## Ga3AlB3N7 in No. 160, at 4 GPa
revTPSS results
calculated smallest direct gap: 3.240 eV

## CrCu8 in No. 139
HSE06 results
density of states within about 0.2 eV of the Fermi level: 0.226 states/eV per atom
spin polarisation near the Fermi level: -18.80 %
largest spin moment on one atom: 3.898 μB

## LaPbSbO6 in No. 149
PBEsol results
remark: without LO-TO splitting
highest zone-center phonon frequency: 635 cm⁻¹

## TlKF2 in No. 166
PET-MAD-S 1.6 (machine-learned potential) results
remark: without LO-TO splitting
highest zone-center phonon frequency: 250 cm⁻¹

## Y2ZrC2N in No. 12
r2SCAN results
volume: 15 Å³ per atom

## Au2In in No. 36
r2SCAN+SOC results
density of states within about 0.2 eV of the Fermi level: 0.257 states/eV per atom

## Rb2ZrCl2Br4 in No. 12
r2SCAN results
volume: 33 Å³ per atom

## Zr2As in No. 139, +1% strain applied along the [001] axis
HSE06 results
lowest optical phonon at the zone centre (negative if imaginary): 96.21 cm⁻¹